ruthenium metal (Fm3̄m) (under a constant hydrostatic tension of 2 GPa, in shear on (111) along [11-2], other stresses relaxed, stress and strain counted from the hydrostatic state) was studied in r2SCAN meta-GGA (remark: past the first instability in r2SCAN), where its interatomic distance of the Ru-Ru neighbours stretched most by the load at 10.5% strain in shear equals 2.817 Å, its interatomic distance of the Ru-Ru neighbours stretched most by the load at 14% strain in shear equals 2.868 Å, its interatomic distance of the Ru-Ru neighbours stretched most by the load at 17.5% strain in shear equals 2.923 Å, its interatomic distance of the Ru-Ru neighbours stretched most by the load at 21% strain in shear equals 2.979 Å and its interatomic distance of the Ru-Ru neighbours stretched most by the load at 24.5% strain in shear equals 3.036 Å. ruthenium monosilicide (Pm3̄m) (in biaxial tension in (100), equal strains in the plane, free along its normal) was studied in r2SCAN meta-GGA (remark: past the first instability in r2SCAN), where its interatomic distance of the Ru-Ru neighbours stretched most by the load at 8% biaxial strain equals 3.146 Å, its interatomic distance of the Ru-Ru neighbours stretched most by the load at 10% biaxial strain equals 3.204 Å, its interatomic distance of the Ru-Ru neighbours stretched most by the load at 12% biaxial strain equals 3.263 Å, its interatomic distance of the Ru-Ru neighbours stretched most by the load at 14% biaxial strain equals 3.321 Å and its interatomic distance of the Ru-Ru neighbours stretched most by the load at 16% biaxial strain equals 3.379 Å.